Calculated properties

tetragonal Cs2MnF2I4 (I4/mmm) by GAM => magnetization M 0.3 μB per atom
monoclinic GaNbO4 (C2/m), uniaxial strain ε = +1.5% along [100] by r2SCAN => elastic strain energy 1.601 meV per atom, σ_uniaxial (tensile > 0) 2.657 GPa
orthorhombic Pb2ZnS3 (Amm2) by SevenNet-0 (machine-learned potential) => cell volume per atom 25 A^3/atom
tetragonal PuFe2Si2 (I4/mmm) by LDA (remark: not the ground state) => cell volume per atom 14 A^3/atom